Computed values

Formula & Case & Theory & Remark & Result \\
\hline
pristine Co(0001) & ordered monolayer of the alkyne C6H10 (R-C≡CH → RCC* + ½ H2, R = butyl), 4.76 molecules per nm², 1 per cell & optB88-vdW on rev-vdW-DF2 geometries & not checked against measurements & ΔE$_{rxn}$ per molecule (vs uncoated surface + gas, negative if favourable) -2.28 eV \\
bare α-Al2O3(0001) & ordered monolayer of the phosphonic acid C11H23O3P (R-PO(OH)2 → RPO3H* + H*, R = undec-10-enyl, H* on a surface anion), 3.41 molecules per nm², 2 per cell & r²SCAN+rVV10 on rev-vdW-DF2 geometries & not checked against measurements; protons moved, so the layer isn't quite the equation's product; includes a rearrangement of the surface & ΔE$_{rxn}$ per molecule (vs uncoated surface + gas, negative if favourable) -4.53 eV \\
bare Mo(110) & ordered monolayer of the thiol C6H6S (R-SH → RS* + ½ H2, R = phenyl), 4.09 molecules per nm², 2 per cell & optB88-vdW on rev-vdW-DF2 geometries & not checked against measurements & ΔE$_{rxn}$ per molecule (vs uncoated surface + gas, negative if favourable) -2.80 eV \\
bare Cu(100) & ordered monolayer of the phosphonic acid C18H39O3P (R-PO(OH)2 → RPO3* + H2, R = octadecyl), 5.26 molecules per nm², 2 per cell & r²SCAN+rVV10 on rev-vdW-DF2 geometries & not checked against measurements & ΔE$_{rxn}$ per molecule (vs uncoated surface + gas, negative if favourable) -2.27 eV; work function of the bare surface 4.66 eV \\
pristine Ru(0001) & ordered monolayer of the phosphonic acid C12H24F3O3P (R-PO(OH)2 → RPO3H* + ½ H2, R = 12,12,12-trifluorododecyl), 3.17 molecules per nm², 1 per cell & BEEF-vdW on rev-vdW-DF2 geometries & not checked against measurements & ΔE$_{rxn}$ per molecule (vs uncoated surface + gas, negative if favourable) -2.37 eV; work function of the bare surface 5.23 eV \\
pristine W(110) & ordered monolayer of the alkyne C20H38 (R-C≡CH → RCC* + ½ H2, R = octadecyl), 4.72 molecules per nm², 1 per cell & optB88-vdW on rev-vdW-DF2 geometries & not checked against measurements & ΔE$_{rxn}$ per molecule (vs uncoated surface + gas, negative if favourable) -5.57 eV \\
clean (001) surface of monoclinic HfO$_{2}$ & ordered monolayer of the carboxylic acid C11H5F17O2 (R-COOH → RCOO* + H*, R = 1H,1H,2H,2H-perfluorodecyl, H* on a surface anion), 2.53 molecules per nm², 2 per cell & rev-vdW-DF2 & not checked against measurements; includes a rearrangement of the surface & ΔE$_{rxn}$ per molecule (vs uncoated surface + gas, negative if favourable) -3.31 eV; area-normalised energy of reaction between the uncoated substrate and the vapour (negative when exothermic) -8.4 eV/nm² \\
bare TiN(100) & ordered monolayer of the carboxylic acid C13H10O2 (R-COOH → RCOO* + ½ H2, R = biphenyl-4-yl), 3.2 molecules per nm², 2 per cell & BEEF-vdW on rev-vdW-DF2 geometries & not checked against measurements & ΔE$_{rxn}$ per molecule (vs uncoated surface + gas, negative if favourable) -2.50 eV; work function of the bare surface 3.15 eV \\
bare rutile TiO2(110) & ordered monolayer of the phosphonic acid C8H19O3P (R-PO(OH)2 → RPO3H* + H*, R = octyl, H* on a surface anion), 2.61 molecules per nm², 1 per cell & r²SCAN+rVV10 on rev-vdW-DF2 geometries & not checked against measurements; sensitive to the slab's thickness & ΔE$_{rxn}$ per molecule (vs uncoated surface + gas, negative if favourable) -3.44 eV \\
bare wurtzite ZnO(10-10) & ordered monolayer of the thiol C18H38S (R-SH → RS* + H*, R = octadecyl, H* on a surface anion), 2.98 molecules per nm², 1 per cell & r²SCAN+rVV10 on rev-vdW-DF2 geometries & not checked against measurements & ΔE$_{rxn}$ per molecule (vs uncoated surface + gas, negative if favourable) -3.53 eV \\
pristine Ag(111) & ordered monolayer of the thiol C10H5F17S (R-SH → RS* + ½ H2, R = 1H,1H,2H,2H-perfluorodecyl), 2.78 molecules per nm², 1 per cell & optB88-vdW on rev-vdW-DF2 geometries & not checked against measurements; without the metal adatoms that real thiolates bind & ΔE$_{rxn}$ per molecule (vs uncoated surface + gas, negative if favourable) -1.87 eV \\
α-cristobalite SiO2(101) with 4.9 single silanols per nm² & ordered monolayer of the silanetriol C6H8O3Si (O-H* + R-Si(OH)3 → O-Si(OH)2R* + H2O, R = phenyl), 4.9 molecules per nm², 2 per cell & BEEF-vdW on rev-vdW-DF2 geometries & not checked against measurements; the silanes aren't cross-linked; includes a rearrangement of the surface & ΔE$_{rxn}$ per molecule (vs uncoated surface + gas, negative if favourable) -0.42 eV \\